rhombohedral Be₃ZnPo₄ (R3m, rhombohedral)
functional: r2SCAN with spin-orbit coupling
overall proportion of CBM spin polarization along one axis from r2SCAN: 50 %
ΔE_valley (VBM, r2SCAN): 0.000 meV